Simulation summary

| Compound | Space group | Case | Method | Work function [eV] |
|---|---|---|---|---|
| (20$\bar{2}$1) Os$_{3}$Zr$_{3}$SiP$_{2}$ surface | P$\bar{6}$2m, hexagonal | - | r2SCAN | 4.11 |
| (01$\bar{1}$1) In$_{3}$Ni$_{2}$ surface | P$\bar{3}$m1, trigonal | no spin | r2SCAN | 4.22 |